We ran RPBE on Mn substituting for Al at the Σ5 (210)[001] symmetric tilt grain boundary in CsCl-type NiAl (1.36 solute atoms per nm²) (remark: not checked against measurements) and found that its most-stable-site segregation energy, bulk NiAl same-site reference, negative when bound is -0.30 eV.